DFT results

AlSiTa₄ (100) (I422), film 6.2 angstroms in thickness by SOGGA (remark: doubtful: it includes the strain energy of another functional's geometry) → surface energy per unit area 3.32 J m-2
Co₂Ni₃Pt₂ (11-20) (R-3m), film 5.2 angstroms in thickness by r2SCAN → surface energy per unit area 2.10 J m-2
F₆K₂NaRh (110) (Fm-3m), film 11.8 angstroms in thickness by r2SCAN → surface energy per unit area 0.52 J m-2
Ba₂Se₄Ti (100) (I4/mmm), film 4.9 angstroms in thickness by r2SCAN+SOC (remark: doubtful: it includes the strain energy of another functional's geometry) → surface energy per unit area 0.33 J m-2
WRuGe2 (Fm-3m), (110) surface, 6.5 Å film by HSEsol+SOC (remark: doubtful: it includes the strain energy of another functional's geometry) → surface energy per unit area 1.38 J m-2
GeY (100) (Pnma), film 3.9 angstroms in thickness by SevenNet-l3i5 (machine-learned potential) → surface energy per unit area 1.25 J m-2
honeycomb layered Co₂Na₃O₆Sb (010), film 9.1 angstroms in thickness by PBEsol → surface energy per unit area 0.69 J m-2
Ba4SSe3 (R-3m), (11-20) surface, 9.2 Å film by SOGGA (remark: doubtful: it includes the strain energy of another functional's geometry) → surface energy per unit area 0.64 J m-2
Se₆SnSr₅ (010) (C2/m), film 13.1 angstroms in thickness by LDA (remark: doubtful: it includes the strain energy of another functional's geometry) → surface energy per unit area 0.88 J m-2
Nb₂Si₂W (100) (P4/mbm), film 13.1 angstroms in thickness by r2SCAN+SOC → surface energy per unit area 2.51 J m-2
HgZn3Te4 (Cm), (010) surface, 10.9 Å film by r2SCAN+D3(BJ) → surface energy per unit area 0.38 J m-2
HgSTe₄Zn₄ (11-20) (R3m), film 8.5 angstroms in thickness by PET-OMat-S (machine-learned potential) → surface energy per unit area 0.11 J m-2
Zr3Pd2In (P4/mmm), (110) surface, 6.6 Å film by MACE-MPA-0 (machine-learned potential) → surface energy per unit area 1.34 J m-2
In₄NbRh₅ (101) (P4/mmm), film 11.9 angstroms in thickness by MACE-MPA-0 (machine-learned potential) → surface energy per unit area 1.57 J m-2
TiPd2 (I4/mmm), (001) surface, 8.6 Å film by MACE-MPA-0 (machine-learned potential) → surface energy per unit area 1.41 J m-2
AgMoPt₂ (110) (P4/mmm), film 7.9 angstroms in thickness by HISS+SOC (remark: doubtful: it includes the strain energy of another functional's geometry) → surface energy per unit area 2.23 J m-2
In₂Sc₃Te₆ (110) (C2/m), film 17.8 angstroms in thickness by PBEsol → surface energy per unit area 0.43 J m-2
Al₅As₃Sb₂ (010) (Cm), film 8.3 angstroms in thickness by MS2 (remark: doubtful: it includes the strain energy of another functional's geometry) → surface energy per unit area 0.75 J m-2
Ag₂AsSe₃ (010) (Imm2), film 12.0 angstroms in thickness by HSE06 (remark: doubtful: it includes the strain energy of another functional's geometry) → surface energy per unit area 0.17 J m-2
Pd₃V₂ (001) (Cmcm), film 4.3 angstroms in thickness by MS-B86bl (remark: doubtful: it includes the strain energy of another functional's geometry) → surface energy per unit area 1.75 J m-2
BS₅Y₆ (100) (C2/m), film 9.4 angstroms in thickness by HSE06 (remark: doubtful: it includes the strain energy of another functional's geometry) → surface energy per unit area 1.26 J m-2
TaMo (P4/nmm), (100) surface, 9.6 Å film by SevenNet-l3i5 (machine-learned potential) → surface energy per unit area 2.72 J m-2
GaInTi₂ (110) (P4/mmm), film 4.1 angstroms in thickness by HSE06 (remark: doubtful: it includes the strain energy of another functional's geometry) → surface energy per unit area 1.60 J m-2
Cl₂SiSr₃ (010) (Immm), film 13.2 angstroms in thickness by TM (remark: doubtful: it includes the strain energy of another functional's geometry) → surface energy per unit area 0.27 J m-2
AgAu₂Cu₂Pd₂ (001) (C2/m), film 11.8 angstroms in thickness by EAM (force field) → surface energy per unit area 1.58 J m-2
K₂NiO₂ (110) (I4/mmm), film 11.1 angstroms in thickness by PET-OMat-S (machine-learned potential) → surface energy per unit area 0.20 J m-2
Cl₆CsV (110) (F-43m), film 14.2 angstroms in thickness by r2SCAN → surface energy per unit area 0.06 J m-2
Ag₂InSSe₂ (010) (Cc), film 18.7 angstroms in thickness by r2SCAN+D3(BJ)-ATM (remark: doubtful: it includes the strain energy of another functional's geometry) → surface energy per unit area 0.52 J m-2
CuBO2 (I-42d), (110) surface, 6.1 Å film by LDA (remark: doubtful: it includes the strain energy of another functional's geometry) → surface energy per unit area 0.91 J m-2
Rb2VCl4Br2 (I4/mmm), (100) surface, 10.6 Å film by MACE-MPA-0 (machine-learned potential) → surface energy per unit area 0.06 J m-2
Ge₂RhYZn (100) (I-4m2), film 4.0 angstroms in thickness by PBEsol → surface energy per unit area 1.39 J m-2
AlCu₅Zn₂ (100) (I4/mmm), film 7.4 angstroms in thickness by HSE06 (remark: doubtful: it includes the strain energy of another functional's geometry) → surface energy per unit area 1.39 J m-2